## ordered Y3Sc0.5Al0.5N4 (P2/m), neutral Sc antisite on the Y site (Sc_Y) (site 1 of 4), supercell of 32 atoms
HSE06 results
calculated maximum gap around the Fermi energy: 1.255 eV
calculated ε(lowest unoccupied) − ε(highest occupied): 1.255 eV

## BaO2Zn (Cmcm), neutral Ba vacancy (V_Ba), supercell of 32 atoms
HSE06 results
calculated maximum gap around the Fermi energy: 3.375 eV
calculated ε(lowest unoccupied) − ε(highest occupied): 0.000 eV
total magnetization of the cell: 2 μ_B
largest on-site spin moment: 0.406 μ_B

## AlIn2P3 (P3m1), Sn replacing In (Sn_In) (site 3 of 4), 1 out of 16
PBEsol results
calculated maximum gap around the Fermi energy: 0.827 eV
calculated ε(lowest unoccupied) − ε(highest occupied): 0.000 eV

## stibioclaudetite (AsO3Sb), Pb replacing Sb (Pb_Sb), 1 out of 8
HSE06+D3(BJ) results
calculated maximum gap around the Fermi energy: 2.968 eV
calculated ε(lowest unoccupied) − ε(highest occupied): 1.111 eV
total magnetization of the cell: 1 μ_B
largest on-site spin moment: 0.166 μ_B

## BaCu2O2 (I41/amd)
r2SCAN0 results
calculated maximum gap around the Fermi energy: 3.534 eV
calculated ε(lowest unoccupied) − ε(highest occupied): 3.534 eV

## wolframite-type InVO4 (P2/c), Ta substituting for V, 1 in 4
DD-RSH-CAM results
calculated maximum gap around the Fermi energy: 4.443 eV
calculated ε(lowest unoccupied) − ε(highest occupied): 4.443 eV

## N2ScY (R-3m), neutral Y vacancy (V_Y), supercell of 28 atoms
HSE06 results
remark: doubtful: the moment doesn't fit the electron count, so bands are partly filled on this k-mesh
calculated maximum gap around the Fermi energy: 0.864 eV
calculated ε(lowest unoccupied) − ε(highest occupied): 0.000 eV
total magnetization of the cell: 2.75 μ_B
largest on-site spin moment: 0.395 μ_B

## Mo4S2Se3Te3 (P1)
HSE06+D3(BJ) results
calculated maximum gap around the Fermi energy: 1.172 eV
calculated ε(lowest unoccupied) − ε(highest occupied): 1.172 eV

## BaPbO3 (Imma), neutral Cu interstitial, 30-atom cell
BEEF-vdW results
calculated maximum gap around the Fermi energy: 0.360 eV
calculated ε(lowest unoccupied) − ε(highest occupied): 0.000 eV

## ZrGeSiN4 (I212121), neutral N vacancy (4-fold site), 28-atom cell
HSE06 results
calculated maximum gap around the Fermi energy: 0.846 eV
calculated ε(lowest unoccupied) − ε(highest occupied): 0.783 eV
total magnetization of the cell: 1 μ_B
largest on-site spin moment: 0.073 μ_B

## Na3VF6 (P21/c), Zr substituting for V, 1 in 4
r2SCAN results
calculated maximum gap around the Fermi energy: 4.497 eV
calculated ε(lowest unoccupied) − ε(highest occupied): 0.000 eV

## H2O2Sr (Pnma)
r2SCAN results
calculated maximum gap around the Fermi energy: 4.782 eV
calculated ε(lowest unoccupied) − ε(highest occupied): 4.782 eV

## KBH4 (P42/nmc), Sn substituting for B, 1 in 8
DD-RSH-CAM results
calculated maximum gap around the Fermi energy: 3.606 eV
calculated ε(lowest unoccupied) − ε(highest occupied): 2.900 eV
total magnetization of the cell: 1 μ_B
largest on-site spin moment: 0.036 μ_B

## AlPS2Se2 (P222)
LDA results
calculated maximum gap around the Fermi energy: 1.399 eV
calculated ε(lowest unoccupied) − ε(highest occupied): 1.399 eV

## As2Ga6P3Sb (Pm), neutral Ga vacancy (V_Ga) (site 1 of 6), supercell of 24 atoms
BEEF-vdW results
remark: doubtful
calculated maximum gap around the Fermi energy: 0.608 eV

## ordered Mg0.2Cd0.8S0.6Se0.4 (Cm), Pb replacing Cd (Pb_Cd) (site 4 of 4), 1 out of 16
PBEsol results
remark: doubtful: it relaxed to a cell whose proportions differ from the given one's by over 8%
calculated maximum gap around the Fermi energy: 0.945 eV
calculated ε(lowest unoccupied) − ε(highest occupied): 0.945 eV